Simulation summary

Calculations on nickel on the titanium site (NiTi) in anatase TiO₂ (charge +1, spin 1/2, about Cs symmetry, nucleus: Ti with 6 O at 1.87 to 2.39 Å, 2.39 Å from the atom with the most spin) with HSE06 hybrid DFT (remark: hardly checked against measurements for such a metal; a lower, rearranged state exists) yield an isotropic ⁴⁷Ti hyperfine coupling a of 1.28 MHz and an axial ⁴⁷Ti hyperfine coupling b (A∥ = a + 2b) of 0.02 MHz.